{"compound": "Al3Hf", "space_group": "I4/mmm", "system": "suspended (112)-oriented film, 2.35 nm in thickness,, D0₂₂ structure, 10 atomic layers, 300 K, current along [1-10]", "method": "PBEsol + non-self-consistent spin-orbit coupling on rescaled r2SCAN geometries", "remark": "not checked against measurements", "conductance per unit width in the ballistic limit [G₀/nm]": 8.58, "ballistic conductance per unit cross-sectional area [×10¹⁵ S/m²]": 0.283, "ballistic conductance per area normalized to the bulk value": 0.621, "fraction of bulk conductivity at the same constant scattering time": 0.360}